| crystal | space group | functional | remark | result |
|---|---|---|---|---|
| BaSr₂Ti₂O₇ | #139 | HSE06 | - | computed Eg (direct) 3.57 eV; computed E_gap with SO coupling 3.37 eV |
| BaSr₂ONF | #62 | HSE06 | - | computed Eg (direct) 2.57 eV; computed E_gap with SO coupling 2.56 eV; D_calc 5.15 g/cc; formation energy ΔEcp relative to the most competing phases 36 meV per atom |
| Pr₂Ti₃O₉ | #165 | HSE06 | 4f levels left out | computed Eg (direct) 3.73 eV |
| Pb₂UO₅ | #71 | HSE06+D3 | - | computed Eg (direct) 3.22 eV; computed E_gap with SO coupling 2.99 eV; D_calc 9.48 g/cc; formation energy ΔEcp relative to the most competing phases 22 meV per atom |
| CsSe4S5 | P-1 | HSE06 | - | computed Eg (direct) 1.33 eV |
| AgHg(BF₄)F₆ | #148 | HSE06 | - | computed Eg (direct) 3.18 eV |
| Li₂YAlO₄ | #121 | HSE06 | - | computed Eg (direct) 7.11 eV; D_calc 3.94 g/cc; formation energy ΔEcp relative to the most competing phases 71 meV per atom |
| GdPaO4 | R-3m | HSE06 | - | computed Eg (direct) 5.04 eV |
| CsRb(SH)(SeH) | #4 | HSE06 | - | computed Eg (direct) 4.06 eV; computed E_gap with SO coupling 3.99 eV |
| CsTh₂I₅ | #2 | r2SCANh | - | computed Eg (direct) 0.80 eV; D_calc 5.65 g/cc; formation energy ΔEcp relative to the most competing phases 49 meV per atom |
| Ag₃TaSe₄ | #215 | HSE06 | - | computed Eg (direct) 2.92 eV; computed E_gap with SO coupling 2.45 eV |
| Ge5Si | Cmc21 | HSE06 | - | computed Eg (direct) 0.62 eV; computed E_gap with SO coupling 0.52 eV |